Simulation summary

monoclinic ZrO<sub>2</sub>, Cd atom occupying a Zr lattice site (Cd<sub>Zr</sub>), charge 0, atom: Cd with 6 O at 2.15 to 2.43 Å, part of the defect by PBEsol ΔSCF on r²SCAN geometries (remark: such values missed their lab check, which had only other elements) => Cd 3d core-level shift with respect to Cd_Zr in the -2 charge state 0.59 eV